* CuSb2GaTe5 (space group P3m1), I substituting for Te (site 5 of 5), 1 in 20: PBE+D3(BJ) density of states within about 0.4 eV of the Fermi energy 0.325 states/eV per atom
* orthorhombic GaMg2AgS4 (space group Pmn21, No. 31): DFT (r2SCAN) volume 22 Å³/atom
* w-BN (space group P63mc), (11-20) surface, 6.4 Å film: HSE06@PBE ionisation energy 7.4 eV
* trigonal Zn6SSe5 (space group P3m1, No. 156), neutral selenium-site vacancy (site 1 of 5), simulation box of 48 atoms: PBE0@PBE computed occupied-unoccupied gap 2.845 eV
* tetragonal TiZrPb2O6 (space group P4mm, No. 99): vdW-DF-cx computed largest energy gap near the Fermi level 1.800 eV, computed occupied-unoccupied gap 1.800 eV
* monoclinic InCuSSe (space group Cc, No. 9): DFT-PBE length of lattice vector a 8.092 angstrom, cell length b 8.100 angstrom, lattice parameter c 7.033 angstrom, theoretical density 5.094 g cm⁻³, mean nearest-neighbour distance 2.404 angstrom, β (conventional cell) 125.1 degrees
* MgCd3S2Se2 (space group P3m1), Cu substituting for Mg, 1 in 4: vdW-DF-C09 (remark: doubtful: the moment doesn't fit the electron count, so bands are partly filled on this k-mesh) total spin moment per cell 0.556 μ_B, maximum local spin moment 0.192 μ_B
* tetragonal GeSe2 (space group I-42d, No. 122), neutral germanium-site vacancy, simulation box of 24 atoms: DFT-PBE average nearest-neighbor outward relaxation at the defect site -0.655 angstrom, maximum change in position of a host atom 0.909 angstrom